First-principles data

[r2SCAN+rVV10] PbMgSeTe in R3m: calculated widest band gap in the vicinity of the Fermi level = 0.814 eV, calculated occupied-unoccupied gap = 0.814 eV